NiSi2 [Fm-3m], dissolved Ir, rich limits set by the pure elements or spontaneous vacancies, ignoring other compounds
functional: optB86b-vdW on r2SCAN geometries
remark: not checked against measurements
activation energy for interstitial diffusion at equilibrium under Ni-rich conditions, referenced to the most stable site: 4.32 eV
activation energy for interstitial diffusion at equilibrium under Si-rich conditions, referenced to the most stable site: 4.87 eV

cubic RuSi [Pm-3m, cubic], Cr impurity, element-rich limits at μ_i = μ_i(pure element) or where a vacancy formation energy reaches zero, other compounds neglected
functional: PBEsol on r2SCAN geometries
remark: not checked against measurements; this route is in doubt
activation energy for interstitial diffusion at equilibrium under Ru-rich conditions, referenced to the most stable site: 6.54 eV
activation energy for interstitial diffusion at equilibrium under Si-rich conditions, referenced to the most stable site: 7.47 eV

orthorhombic TiSi2 [Cmcm, orthorhombic], Ag impurity, element-rich limits at μ_i = μ_i(pure element) or where a vacancy formation energy reaches zero, other compounds neglected
functional: optB86b-vdW on r2SCAN geometries
remark: not checked against measurements
activation energy for interstitial diffusion at equilibrium under Ti-rich conditions, referenced to the most stable site: 6.14 eV
activation energy for interstitial diffusion at equilibrium under Si-rich conditions, referenced to the most stable site: 5.29 eV

hexagonal Ti [P63/mmc, hexagonal], Zn impurity
functional: RPBE on r2SCAN geometries
remark: the same calculation in r2SCAN missed its lab check
equilibrium interstitial diffusion activation energy Q, measured from its lowest-energy site: 2.76 eV